Simulation summary

Cu substituting for Co at the coincidence interface of Si-terminated CoSi2(111) with N-terminated WC-type TaN(0001) (one solute atom per 0.86 nm², matched at 7:12 surface cells, rotated by 10.9°, TaN strained by -2.2% and -2.2%) was studied in r2SCAN meta-GGA (remark: not checked against measurements; an idealized interface, with no sites tried inside the TaN; a lower structure may exist; the clean interface may be only metastable; the conductor would break within itself first; the fracture surfaces are metastable), where its solute energy on the TaN fracture surface minus that on a substitutional site in bulk CoSi2 equals 0.88 eV.
As substituting for Si at the coincidence interface of Si-terminated CoSi2(111) with two sheets of graphene (one solute atom per 1.10 nm², matched at 3:7 surface cells, rotated by 10.9°, graphene strained by 0.1% and 0.1%) was studied in r2SCAN+rVV10 (remark: not checked against measurements; an idealized interface, with no sites tried inside the graphene), where its free-surface segregation energy from a substitutional site in bulk CoSi2 (negative if bound), solute on the CoSi2 fracture surface equals -1.40 eV.
Within r2SCAN meta-GGA, As substituting for Si at the coincidence interface of Si-terminated CoSi2(111) with Si-terminated 3C-SiC(111) (one solute atom per 1.10 nm², matched at 9:13 surface cells, rotated by 13.9°, SiC strained by 1.5% and 1.5%) (remark: not checked against measurements; an idealized interface, with no sites tried inside the SiC; includes a transfer of charge that parted faces wouldn't have) is found to have a solute energy on the SiC fracture surface minus that on a substitutional site in bulk CoSi2 of -1.34 eV.
Al substituting for Si at the coincidence interface of Si-terminated CoSi2(111) with β-Si3N4(0001) (one solute atom per 0.49 nm², matched at 4:1 surface cells, rotated by 0°, Si3N4 strained by -1.2% and -1.2%) was studied in r2SCAN meta-GGA (remark: not checked against measurements; an idealized interface, with no sites tried inside the Si3N4; the fracture surfaces are metastable; includes a transfer of charge that parted faces wouldn't have), where its solute energy on the Si3N4 fracture surface minus that on a substitutional site in bulk CoSi2 equals 1.07 eV.